DFT results

Crystal	Case	Functional	Average effective coordination number of Gd	Mean bond length around Gd [Å]	Average effective coordination number of Zr	Mean bond length around Zr [Å]	Average effective coordination number of Ta	Mean bond length around Ta [Å]
monoclinic ZrO₂, space group P21/c, with Gd on 3.12% and Ta on 3.12% of cation sites	stress-free, one quasi-random Zr30GdTaO64 cell	r²SCAN+rVV10	6.8	2.281	6.7	2.143	6.6	2.047